DFT results

holmium monosulfide (100) (Fm-3m)/NbIr3(100) (Pm-3m) stack, coincidence cell 2 | r2SCAN+rVV10 | work of separation 2.96 J/m² | shortest distance across 2.44 Å | contact potential -2.71 eV
strontium pyroniobate (010) (Cmc2_1)/silicon nitride (10-10) (P6_3/m) stack | r2SCAN+rVV10 | work of separation 1.71 J/m² | shortest distance across 1.71 Å | interface dipole -2.87 eV
sodium(111) (Im-3m)/cobalt monoboride (001) (Pnma) stack, coincidence cell 2 | r2SCAN+rVV10 | work of separation 1.74 J/m² | shortest distance across 2.46 Å | contact potential -2.24 eV
magnesium titanate (0001) (ilmenite type)/silver(111) interface | r2SCAN+rVV10 (remark: this method failed a lab check: a work of adhesion's change between two substrates) | work of separation 0.720 J/m² | work of adhesion (at most twice the metal's surface energy) 0.720 J/m² | contact angle 115 degrees
Pb(111) on ZrO2(100) (polar orthorhombic hafnia structure) | r2SCAN+rVV10 (remark: this method failed a lab check: a work of adhesion's change between two substrates) | work of separation 0.400 J/m² | work of adhesion (at most twice the metal's surface energy) 0.398 J/m² | contact angle 98.4 degrees
zinc chloride (010) (Pna2_1)/strontium disulfide (001) (I4/mcm) stack, coincidence cell 2 | r2SCAN+rVV10 | work of separation 1.00 J/m² | shortest distance across 2.26 Å | interface dipole -0.0169 eV
CuBSe2(110) (I-42d)/ruthenium diselenide (100) (Pa-3) stack | r2SCAN+rVV10 | work of separation 0.389 J/m² | shortest distance across 2.08 Å | interface dipole 0.00816 eV
I4/mmm In(110) on P6222 TaGe2(10-10), fit 2 | r2SCAN+rVV10 | work of separation 1.83 J/m² | shortest distance across 2.84 Å | contact potential 0.0769 eV
Im-3m Fe(110) on P4/mmm PdHg(110), fit 3 | r2SCAN+rVV10 | work of separation 3.08 J/m² | shortest distance across 2.47 Å | contact potential 0.348 eV
thulium nitride (100) (Fm-3m)/gallium arsenide (110) (F-43m) stack | r2SCAN+rVV10 | work of separation 0.593 J/m² | shortest distance across 2.00 Å | interface dipole -1.36 eV
P63/mmc Ta2AlC(0001) on P63/mmc GaSe(0001) | r2SCAN+rVV10 (remark: this method failed a lab check: work of separation) | work of separation 1.50 J/m²
rubidium hexachlorotellurate (111) (Fm-3m)/thulium oxysulfide (0001) (P-3m1) stack | r2SCAN+rVV10 | work of separation 0.416 J/m² | shortest distance across 3.05 Å | interface dipole -0.737 eV
alumina(0001) (R-3c)/gallium arsenide (111)B (F-43m) stack | r2SCAN+rVV10 | work of separation 1.62 J/m² | shortest distance across 1.89 Å | interface dipole -0.823 eV
gallium oxide (01−12) (corundum structure)/platinum(111) interface | r2SCAN+rVV10 (remark: this method failed a lab check: a work of adhesion's change between two substrates) | work of separation 1.62 J/m² | work of adhesion (at most twice the metal's surface energy) 1.62 J/m² | contact angle 103 degrees
boron arsenide (111)A (F-43m)/zinc oxide (0001)B (P6_3mc) stack, coincidence cell 2 | r2SCAN+rVV10 | work of separation 3.81 J/m² | shortest distance across 1.47 Å | interface dipole -0.469 eV
Fm-3m NdSe(100) on Fm-3m Cu(110), fit 2 | r2SCAN+rVV10 | work of separation 1.70 J/m² | shortest distance across 2.58 Å | contact potential -1.98 eV
P213 CoSi(100) on Fm-3m Au(100) | r2SCAN+rVV10 | work of separation 2.56 J/m² | shortest distance across 2.38 Å | contact potential -0.535 eV
P63mc CdBr2(0001) [4H polytype] on P-31m CaSb2O6(10-11) | r2SCAN+rVV10 | work of separation 0.235 J/m² | shortest distance across 2.94 Å | interface dipole -0.337 eV
TiN(001) on Si-ended Ti3SiC2(0001) (312 MAX structure) | r2SCAN+rVV10 | work of separation 1.89 J/m² | work of adhesion (at most twice the metal's surface energy) 1.89 J/m² | contact angle 86.4 degrees | spacing 2.59 Å
TiGa3(112) (I4/mmm)/niobium(110) (Im-3m) stack, coincidence cell 3 | r2SCAN+rVV10 | work of separation 3.70 J/m² | shortest distance across 2.58 Å | contact potential -0.632 eV
rhodium(III) oxide (010) (Pbcn)/tellurium(10-10) (P3_121) stack | r2SCAN+rVV10 | work of separation 1.42 J/m² | shortest distance across 2.49 Å | interface dipole 1.26 eV
copper(111) (Fm-3m)/Ca2AsI(0001) (R-3m) stack | r2SCAN+rVV10 (remark: this method failed a lab check: work of separation) | work of separation 0.392 J/m²
Im-3m Ta(100) on Fm-3m LaS(100) | r2SCAN+rVV10 | work of separation 1.80 J/m² | shortest distance across 2.50 Å | contact potential 1.95 eV
PtCoO2(01-12) (R-3m)/copper tantalum telluride (110) (P-43m) stack | r2SCAN+rVV10 (remark: this method failed a lab check: work of separation) | work of separation 0.858 J/m²